Task: estimate the MEAM (force field) result for trigonal Fe2Co in P-3m1, No. 164.
Answer: elastic constant C44 64.60 GPa, Poisson's ratio (Hill average) 0.328, longitudinal speed of sound in a polycrystal 6.054 km/s, transverse speed of sound in a polycrystal 3.064 km/s and elastic Debye temperature 452.1 K

Q: What does PBEsol give for tetragonal CdZn3Se4 in I-42m, No. 121?
A: The elastic constant C44 is 34.04 GPa, the Poisson's ratio (Hill average) is 0.325, the longitudinal speed of sound in a polycrystal is 4.159 km/s, the transverse speed of sound in a polycrystal is 2.117 km/s and the elastic Debye temperature is 245.7 K.

Task: estimate the HSE06 result for tetragonal CdHgGeSiP4 in I-4, No. 82.
Answer: elastic constant C44 57.37 GPa, energy of mixing from Cd2GeSiP4 and Hg2GeSiP4 in the I-4 structure -0.074 meV/atom, Poisson's ratio (Hill average) 0.269, longitudinal speed of sound in a polycrystal 5.172 km/s, transverse speed of sound in a polycrystal 2.909 km/s and elastic Debye temperature 345.1 K

Task: estimate the SevenNet-0 (machine-learned potential) result for tetragonal NaBGeO4 in I-4, No. 82.
Answer: elastic constant C44 42.91 GPa, Poisson's ratio (Hill average) 0.275, longitudinal speed of sound in a polycrystal 6.401 km/s, transverse speed of sound in a polycrystal 3.565 km/s and elastic Debye temperature 518.9 K

Q: What does PBEsol give for hexagonal Mo3InS3 in P63/m, No. 176?
A: The elastic constant C44 is 22.80 GPa, the Poisson's ratio (Hill average) is 0.267, the longitudinal speed of sound in a polycrystal is 3.491 km/s, the transverse speed of sound in a polycrystal is 1.969 km/s and the elastic Debye temperature is 242.9 K.

Task: estimate the PET-OMat-S (machine-learned potential) result for trigonal LiGeBiTe3 in P3m1, No. 156.
Answer: elastic constant C44 14.89 GPa, Poisson's ratio (Hill average) 0.266, longitudinal speed of sound in a polycrystal 2.862 km/s, transverse speed of sound in a polycrystal 1.615 km/s and elastic Debye temperature 173.4 K

Q: What does PET-MAD-S 1.6 (machine-learned potential) give for tetragonal Mg2Y3 in P4/mmm, No. 123?
A: The elastic constant C44 is 39.82 GPa, the Poisson's ratio (Hill average) is 0.255, the longitudinal speed of sound in a polycrystal is 4.407 km/s, the transverse speed of sound in a polycrystal is 2.527 km/s and the elastic Debye temperature is 272.0 K.

Task: estimate the PET-MAD-S 1.6 (machine-learned potential) result for Sc2GaSn3 in I41/amd.
Answer: elastic constant C44 41.22 GPa, Poisson's ratio (Hill average) 0.243, longitudinal speed of sound in a polycrystal 4.207 km/s, transverse speed of sound in a polycrystal 2.451 km/s and elastic Debye temperature 288.2 K

Q: What does PET-OMAD-S (machine-learned potential) give for Ti10Sn7 in P-31m?
A: The elastic constant C44 is 53.07 GPa, the Poisson's ratio (Hill average) is 0.267, the longitudinal speed of sound in a polycrystal is 5.129 km/s, the transverse speed of sound in a polycrystal is 2.892 km/s and the elastic Debye temperature is 361.3 K.

Task: estimate the SevenNet-0 (machine-learned potential) result for Mg3MnO4 in I4/mmm (remark: not the ground state).
Answer: elastic constant C44 82.21 GPa, Poisson's ratio (Hill average) 0.273, longitudinal speed of sound in a polycrystal 7.710 km/s, transverse speed of sound in a polycrystal 4.307 km/s and elastic Debye temperature 658.8 K

Q: What does r2SCAN give for CsAuO in I4/mmm?
A: The elastic constant C44 is 5.90 GPa, the Poisson's ratio (Hill average) is 0.330, the longitudinal speed of sound in a polycrystal is 2.395 km/s, the transverse speed of sound in a polycrystal is 1.208 km/s and the elastic Debye temperature is 134.3 K.

Q: What does PET-MAD-S 1.6 (machine-learned potential) give for TiW4 in I4/m?
A: The elastic constant C44 is 106.1 GPa, the Poisson's ratio (Hill average) is 0.287, the longitudinal speed of sound in a polycrystal is 4.616 km/s, the transverse speed of sound in a polycrystal is 2.523 km/s and the elastic Debye temperature is 332.6 K.

Q: What does PET-OMat-S (machine-learned potential) give for hexagonal Zr6MnSi2 in P-62m, No. 189?
A: The elastic constant C44 is 61.72 GPa and the Poisson's ratio (Hill average) is 0.308.

Task: estimate the MACE-MPA-0 (machine-learned potential) result for PbSnSSe in R3m.
Answer: elastic constant C44 26.27 GPa, Poisson's ratio (Hill average) 0.317, longitudinal speed of sound in a polycrystal 3.263 km/s, transverse speed of sound in a polycrystal 1.688 km/s and elastic Debye temperature 186.3 K

Task: estimate the MACE-MPA-0 (machine-learned potential) result for rhombohedral Mg4IrCu2 in R-3m, No. 166.
Answer: elastic constant C44 31.23 GPa, Poisson's ratio (Hill average) 0.305, longitudinal speed of sound in a polycrystal 4.127 km/s, transverse speed of sound in a polycrystal 2.186 km/s and elastic Debye temperature 281.3 K

Task: estimate the MACE-MPA-0 (machine-learned potential) result for rhombohedral LiFeHf2O6 in R3, No. 146.
Answer: elastic constant C44 44.75 GPa, highest zone-centre vibration of the computed cell 662.7 cm⁻¹, Poisson's ratio (Hill average) 0.309, longitudinal speed of sound in a polycrystal 5.190 km/s, transverse speed of sound in a polycrystal 2.730 km/s and elastic Debye temperature 400.8 K

Task: estimate the HSE06 result for trigonal Rb2MgCrH6 in P-3m1, No. 164.
Answer: elastic constant C44 5.13 GPa, Poisson's ratio (Hill average) 0.253, longitudinal speed of sound in a polycrystal 3.702 km/s, transverse speed of sound in a polycrystal 2.127 km/s and elastic Debye temperature 278.6 K

Q: What does PET-OMAD-S (machine-learned potential) give for trigonal YHf2N3 in P-3m1, No. 164?
A: The elastic constant C44 is 186.0 GPa, the Poisson's ratio (Hill average) is 0.224, the longitudinal speed of sound in a polycrystal is 6.318 km/s, the transverse speed of sound in a polycrystal is 3.767 km/s and the elastic Debye temperature is 540.1 K.

Q: What does SevenNet-0 (machine-learned potential) give for trigonal Au2In6Sn in P-3m1, No. 164?
A: The elastic constant C44 is 4.74 GPa, the Poisson's ratio (Hill average) is 0.438, the longitudinal speed of sound in a polycrystal is 2.382 km/s, the transverse speed of sound in a polycrystal is 0.790 km/s and the elastic Debye temperature is 89.09 K.

Task: estimate the PET-OMAD-S (machine-learned potential) result for tetragonal KTlCl4 in I41/a, No. 88.
Answer: elastic constant C44 4.22 GPa, Poisson's ratio (Hill average) 0.337, longitudinal speed of sound in a polycrystal 2.295 km/s, transverse speed of sound in a polycrystal 1.139 km/s and elastic Debye temperature 122.3 K

Q: What does PET-MAD-S 1.6 (machine-learned potential) give for rhombohedral Mg4Pt2Ag in R-3m, No. 166?
A: The elastic constant C44 is 33.05 GPa, the Poisson's ratio (Hill average) is 0.312, the longitudinal speed of sound in a polycrystal is 3.982 km/s, the transverse speed of sound in a polycrystal is 2.083 km/s and the elastic Debye temperature is 264.8 K.

Q: What does PET-OMat-S (machine-learned potential) give for tetragonal Pt7SnSb2 in I4/mmm, No. 139?
A: The elastic constant C44 is 45.45 GPa, the Poisson's ratio (Hill average) is 0.365, the longitudinal speed of sound in a polycrystal is 3.820 km/s, the transverse speed of sound in a polycrystal is 1.761 km/s and the elastic Debye temperature is 223.0 K.

Task: estimate the PET-OMat-S (machine-learned potential) result for Ir2B3 in P63/mmc.
Answer: elastic constant C44 110.0 GPa, Poisson's ratio (Hill average) 0.376, longitudinal speed of sound in a polycrystal 5.229 km/s, transverse speed of sound in a polycrystal 2.334 km/s and elastic Debye temperature 362.4 K

Task: estimate the PET-OMat-S (machine-learned potential) result for rhombohedral Pt2NiCu5 in R3m, No. 160.
Answer: elastic constant C44 54.03 GPa, Poisson's ratio (Hill average) 0.324, longitudinal speed of sound in a polycrystal 4.615 km/s, transverse speed of sound in a polycrystal 2.357 km/s and elastic Debye temperature 335.3 K

Q: What does PET-OMat-S (machine-learned potential) give for tetragonal Hf3Cu in P4/mmm, No. 123?
A: The elastic constant C44 is 73.57 GPa, the Poisson's ratio (Hill average) is 0.291, the longitudinal speed of sound in a polycrystal is 3.859 km/s, the transverse speed of sound in a polycrystal is 2.094 km/s and the elastic Debye temperature is 258.3 K.

Task: estimate the PET-MAD-S 1.6 (machine-learned potential) result for SrCu2Sn in R-3m.
Answer: elastic constant C44 15.67 GPa, Poisson's ratio (Hill average) 0.298, longitudinal speed of sound in a polycrystal 3.910 km/s, transverse speed of sound in a polycrystal 2.098 km/s and elastic Debye temperature 245.6 K

Q: What does PET-OMAD-S (machine-learned potential) give for Ti2NbMoC4 in R-3m?
A: The elastic constant C44 is 180.3 GPa, the Poisson's ratio (Hill average) is 0.254, the longitudinal speed of sound in a polycrystal is 8.402 km/s, the transverse speed of sound in a polycrystal is 4.826 km/s and the elastic Debye temperature is 735.5 K.

Task: estimate the PET-OMAD-S (machine-learned potential) result for rhombohedral Nb7Ir6 in R-3m, No. 166.
Answer: elastic constant C44 75.06 GPa, Poisson's ratio (Hill average) 0.318, longitudinal speed of sound in a polycrystal 5.184 km/s, transverse speed of sound in a polycrystal 2.680 km/s and elastic Debye temperature 352.9 K

Task: estimate the CHGNet 0.3.0 (machine-learned potential) result for rhombohedral Pd4Co3CuO8 in R-3m, No. 166.
Answer: elastic constant C44 12.95 GPa, highest zone-centre vibration of the computed cell 460.3 cm⁻¹, energy of mixing from PdCoO2 and PdCuO2 in the R-3m structure -7.772 meV/atom, Poisson's ratio (Hill average) 0.422, longitudinal speed of sound in a polycrystal 5.092 km/s and transverse speed of sound in a polycrystal 1.871 km/s

Q: What does SevenNet-0 (machine-learned potential) give for hexagonal Ta2NbVN4 in P-6m2, No. 187?
A: The elastic constant C44 is 76.00 GPa, the Poisson's ratio (Hill average) is 0.340, the longitudinal speed of sound in a polycrystal is 6.696 km/s, the transverse speed of sound in a polycrystal is 3.298 km/s and the elastic Debye temperature is 501.2 K.

Q: What does PET-OMat-S (machine-learned potential) give for tetragonal Hf4RhIn in P4/mmm, No. 123?
A: The elastic constant C44 is 72.51 GPa, the Poisson's ratio (Hill average) is 0.310, the longitudinal speed of sound in a polycrystal is 3.804 km/s, the transverse speed of sound in a polycrystal is 1.996 km/s and the elastic Debye temperature is 242.2 K.

Q: What does PBEsol give for rhombohedral In5NP3As in R3m, No. 160?
A: The elastic constant C44 is 26.39 GPa, the Poisson's ratio (Hill average) is 0.316, the Vickers hardness (empirical estimate) is 4.380 GPa, the longitudinal speed of sound in a polycrystal is 4.526 km/s, the transverse speed of sound in a polycrystal is 2.347 km/s and the elastic Debye temperature is 271.8 K.